{"compound": "hafnium vanadium nickel germanide HfVNi2Ge2", "space_group": "Pmm2", "system": "1 + 1 superlattice", "method": "RPA@PBEsol", "remark": "doubtful: it includes the strain energy of another functional's geometry", "formation energy [eV per atom]": -0.43}
{"compound": "Rh2AlGa", "space_group": "R-3m", "system": "2 + 2 superlattice", "method": "LDA", "density of electronic states g(E) within roughly 0.4 eV on either side of the Fermi level [states/eV per atom]": 0.421}
{"compound": "Ti-Ni-Pt compound Ti4NiPt", "space_group": "P4/mmm", "system": "1 + 1 superlattice", "method": "LDA", "density of electronic states g(E) within roughly 0.4 eV on either side of the Fermi level [states/eV per atom]": 0.850}
{"compound": "CaRu2Ni3", "space_group": "P6/mmm", "method": "LDA", "remark": "doubtful: it includes the strain energy of another functional's geometry", "formation energy [eV per atom]": 0.20}
{"compound": "FrCsPtH2", "space_group": "I4mm", "system": "3 + 3 superlattice", "method": "PBEsol", "formation energy [eV per atom]": -0.27}
{"compound": "SrAsH", "space_group": "R3m", "method": "MACE-MPA-0 (machine-learned potential)", "bulk modulus K [GPa]": 41}
{"compound": "TiVMo2Se4Te4", "space_group": "P3m1", "system": "1 + 1 superlattice", "method": "LDA", "density of electronic states g(E) within roughly 0.4 eV on either side of the Fermi level [states/eV per atom]": 0.488, "spin polarization P close to the Fermi level [%]": -9.09, "largest single-site spin moment (m_max) [μB]": 0.712}
{"compound": "Au-Cu-Pd-In compound Au6CuPdIn2", "space_group": "P3m1", "system": "1 + 1 superlattice", "method": "r²SCAN", "formation energy [eV per atom]": -0.07}
{"compound": "Hf-Li-Ag-Hg compound HfLi2Ag2Hg", "space_group": "Cm", "method": "PET-MAD-S 1.6 (machine-learned potential)", "remark": "doubtful: it relaxed to a cell whose proportions differ from the given one's by over 8%", "Voigt–Reuss–Hill shear modulus [GPa]": 18.12, "isotropic Young's modulus in the Voigt–Reuss–Hill (VRH) scheme [GPa]": 48.94, "largest normal-mode wavenumber at the simulation cell's Brillouin-zone center [cm⁻¹]": 342.4, "νH": 0.351, "longitudinal wave velocity of the polycrystalline aggregate [km s⁻¹]": 2.899, "speed of sound (shear waves, polycrystal) [km s⁻¹]": 1.390}
{"compound": "In4HgSeTe2", "space_group": "P2/m", "method": "r²SCAN", "density of electronic states g(E) within roughly 0.4 eV on either side of the Fermi level [states/eV per atom]": 0.357}
{"compound": "NiIn2", "space_group": "I4/mcm", "method": "PBEsol", "mean atomic volume [Å³ per atom]": 18.1}
{"compound": "NiPtO4", "space_group": "P-3m1", "system": "1 + 1 superlattice", "method": "rVV10", "mean atomic volume [Å³ per atom]": 11.1}
{"compound": "BaMg2Pt", "space_group": "Cmcm", "method": "r²SCAN", "calculated VBM–CBM gap [eV]": 0.00}
{"compound": "ordered ZnSn0.5Ge0.5As2", "space_group": "I-4", "system": "1 + 1 superlattice", "method": "SCAN", "remark": "doubtful: it includes the strain energy of another functional's geometry", "formation energy [eV per atom]": -0.19}
{"compound": "cesium lead phosphide CsPbP", "space_group": "R3m", "method": "PET-OMAD-S (machine-learned potential)", "formation energy [eV per atom]": -0.29}
{"compound": "TiCo2AsP", "space_group": "P-3m1", "system": "2 + 2 superlattice", "method": "r²SCAN", "mean atomic volume [Å³ per atom]": 13.7}
{"compound": "barium aluminum tin hydride BaAlSnH", "space_group": "P3m1", "method": "PET-MAD-S 1.6 (machine-learned potential)", "bulk modulus K [GPa]": 42}
{"compound": "BaBiN3", "space_group": "Pm-3m", "method": "HSE06", "density of electronic states g(E) within roughly 0.4 eV on either side of the Fermi level [states/eV per atom]": 0.813}
{"compound": "BaSrCaIn2Sb4", "space_group": "P21/m", "system": "2 + 2 superlattice", "method": "r²SCAN", "mean atomic volume [Å³ per atom]": 33.5}
{"compound": "VMoGe4", "space_group": "Cmme", "system": "2 + 2 superlattice", "method": "HSE06", "density of electronic states g(E) within roughly 0.4 eV on either side of the Fermi level [states/eV per atom]": 0.294}
{"compound": "Ti-Cu-Zn compound Ti2CuZn3", "space_group": "R-3m", "method": "PET-OMat-S (machine-learned potential)", "mean atomic volume [Å³ per atom]": 14.9}
{"compound": "K2AlRhSeS3", "space_group": "Cm", "system": "1 + 1 superlattice", "method": "HSE06", "volumetric mass density [g/cc]": 3.795, "nearest-neighbor distance averaged over all atoms [Å]": 2.591, "a [Å]": 15.77, "length of lattice vector b [Å]": 3.670, "c-axis lattice parameter [Å]": 6.313, "∠(a, c) of the conventional cell [°]": 113.4}
{"compound": "Ga2VPO8", "space_group": "P-4", "system": "1 + 1 superlattice", "method": "SevenNet-l3i5+D3(BJ) (machine-learned potential)", "mean atomic volume [Å³ per atom]": 16.2}
{"compound": "hafnium tin sulfide HfSnS4", "space_group": "C2/m", "method": "rev-vdW-DF2", "mean atomic volume [Å³ per atom]": 22.7}
{"compound": "LuOBr", "system": "nanosheet, two layers, parallel, Br over O", "method": "vdW-DF-C09", "calculated minimum direct energy gap [eV]": 4.045}
{"compound": "BSe", "system": "sheet, two layers, parallel, Se over B", "method": "HISS", "calculated minimum direct energy gap [eV]": 4.489}
{"compound": "yttrium germanide YGe2", "space_group": "P6/mmm", "method": "HSE12s", "density of electronic states g(E) within roughly 0.4 eV on either side of the Fermi level [states/eV per atom]": 0.412}
{"compound": "lanthanum palladium platinum germanide La2PdPtGe4", "space_group": "Amm2", "system": "1 + 1 superlattice", "method": "MACE-MPA-0 (machine-learned potential)", "formation energy [eV per atom]": -0.90}
{"compound": "CsKRbAu3As2", "space_group": "R3m", "system": "1 + 1 superlattice", "method": "HSE06", "formation energy [eV per atom]": -0.55}
{"compound": "manganese nickel sulfide MnNiS2", "space_group": "P-4m2", "method": "LDA", "mean atomic volume [Å³ per atom]": 15.2}
{"compound": "Au-In compound AuIn", "space_group": "Pnma", "method": "PBEsol", "formation energy [eV per atom]": -0.22, "measured": "AuIn (phase not stated): formation enthalpy -10.8 kcal/mol (298.15 K)"}
{"compound": "B2 MgLi", "method": "TM", "calculated VBM–CBM gap [eV]": 0.00}